Computed values

compound & space group & method & result \\
\hline
SrPt2AlGe & P4/nmm & DFT-r2SCAN & imaginary part of the dielectric constant due to interband transitions at 3 eV 6.6; imaginary part of the dielectric constant due to interband transitions at 5 eV 5.0 \\
Sr5ZnGa4 & P4/mmm & DFT-r2SCAN & imaginary part of the dielectric constant due to interband transitions at 0.5 eV 55; imaginary part of the dielectric constant due to interband transitions at 0.75 eV 32; imaginary part of the dielectric constant due to interband transitions at 1 eV 19; imaginary part of the dielectric constant due to interband transitions at 1.25 eV 18; imaginary part of the dielectric constant due to interband transitions at 1.5 eV 16; imaginary part of the dielectric constant due to interband transitions at 2 eV 10 \\